Simulation summary

- B3N2P (Cm), neutral B-on-P antisite (site 2 of 2), 36-atom cell: PBE mean outward shift of the defect site's first shell of neighbours -0.147 Å, largest shift of a host atom 0.238 Å
- MoN3W2 (R32), neutral vacant Mo site (Va(Mo)), 24-atom cell: r2SCAN mean outward shift of the defect site's first shell of neighbours 0.034 Å, largest shift of a host atom 0.065 Å
- ordered Sn0.5Ge0.25Si0.25O2 (Cmmm), neutral vacant Sn site (Va(Sn)), 24-atom cell: PBEsol mean outward shift of the defect site's first shell of neighbours 0.046 Å, largest shift of a host atom 0.198 Å
- LaYP2O8 (I-4m2), neutral P vacancy (site 1 of 2), 36-atom cell: r2SCAN mean outward shift of the defect site's first shell of neighbours -0.291 Å, largest shift of a host atom 1.512 Å
- TaNbVN3 (P3m1), neutral Nb-on-V antisite, 24-atom cell: PBEsol mean outward shift of the defect site's first shell of neighbours 0.041 Å, largest shift of a host atom 0.044 Å
- ordered AlP0.2As0.8 (P1), neutral vacant Al site (Va(Al)) (site 3 of 5), 30-atom cell: PBE mean outward shift of the defect site's first shell of neighbours 0.016 Å, largest shift of a host atom 0.173 Å
- WPt6Al6 (Cm), neutral Al vacancy (site 2 of 4), 26-atom cell: PBEsol mean outward shift of the defect site's first shell of neighbours -0.043 Å, largest shift of a host atom 0.167 Å
- Al3Zr4 (Cmmm), neutral Zr-on-Al antisite (Zr(Al)), 28-atom cell: PBE mean outward shift of the defect site's first shell of neighbours 0.036 Å, largest shift of a host atom 0.059 Å
- Ga4AlAs2Sb3 (R3m), neutral As vacancy (next to 4 Ga), 30-atom cell: PBE mean outward shift of the defect site's first shell of neighbours -0.231 Å, largest shift of a host atom 0.986 Å
- Mg5O6Zn (Cmmm), neutral vacant O site (Va(O)) (site 4 of 4), 24-atom cell: PBEsol mean outward shift of the defect site's first shell of neighbours -0.033 Å, largest shift of a host atom 0.262 Å
- GeMgO3 (C2/m), neutral vacant O site (Va(O)) (next to 3 Ge and 1 Mg), 30-atom cell: PBEsol mean outward shift of the defect site's first shell of neighbours -0.067 Å, largest shift of a host atom 1.147 Å
- TiWAlC (P-3m1), neutral W vacancy, 32-atom cell: LDA mean outward shift of the defect site's first shell of neighbours -0.088 Å, largest shift of a host atom 0.091 Å
- N3TaTiW (P3m1), neutral vacant N site (Va(N)) (next to 3 Ta and 3 W), 24-atom cell: r2SCAN mean outward shift of the defect site's first shell of neighbours -0.007 Å, largest shift of a host atom 0.039 Å
- InLiN4Ta2 (I-4m2), neutral Li-on-In antisite (Li(In)), 32-atom cell: PBEsol mean outward shift of the defect site's first shell of neighbours -0.008 Å, largest shift of a host atom 0.206 Å
- Sn2PtS4Se2 (P-3m1), neutral Pt vacancy, 36-atom cell: rev-vdW-DF2 mean outward shift of the defect site's first shell of neighbours -0.128 Å, largest shift of a host atom 0.786 Å
- ordered Sc0.5Ga0.5N (R-3m), neutral vacant N site (Va(N)), 28-atom cell: PBEsol mean outward shift of the defect site's first shell of neighbours 0.047 Å, largest shift of a host atom 0.060 Å
- Sc2BC2 (I4/mmm), neutral C vacancy, 25-atom cell: r2SCAN mean outward shift of the defect site's first shell of neighbours 0.046 Å, largest shift of a host atom 0.230 Å
- AlAs3Ga2 (P3m1), neutral vacant As site (Va(As)) (next to 4 Ga), 24-atom cell: PBEsol mean outward shift of the defect site's first shell of neighbours -0.190 Å, largest shift of a host atom 0.593 Å
- AgCu5Sn2 (Pmm2), neutral vacant Cu site (Va(Cu)) (site 3 of 3), 32-atom cell: r2SCAN mean outward shift of the defect site's first shell of neighbours -0.014 Å, largest shift of a host atom 0.364 Å
- InN4Y3 (Cmmm), neutral vacant In site (Va(In)), 32-atom cell: PBEsol mean outward shift of the defect site's first shell of neighbours 0.164 Å, largest shift of a host atom 0.181 Å
- ordered In0.6Al0.4As0.4Sb0.6 (Imm2), neutral Sb-on-In antisite (Sb(In)) (site 2 of 3), 30-atom cell: PBE mean outward shift of the defect site's first shell of neighbours 0.114 Å, largest shift of a host atom 0.162 Å
- Hf3TiC2N2 (P4mm), neutral C-on-N antisite (next to 5 Hf and 1 Ti), 32-atom cell: PBE mean outward shift of the defect site's first shell of neighbours -0.019 Å, largest shift of a host atom 0.050 Å
- B2Be2TaV (P-6m2), neutral vacant B site (Va(B)), 24-atom cell: PBEsol mean outward shift of the defect site's first shell of neighbours -0.086 Å, largest shift of a host atom 0.099 Å
- ordered Hf0.5Ti0.5GeO4 (Immm), neutral Hf-on-Ge antisite (Hf(Ge)), 36-atom cell: r2SCAN mean outward shift of the defect site's first shell of neighbours 0.134 Å, largest shift of a host atom 0.175 Å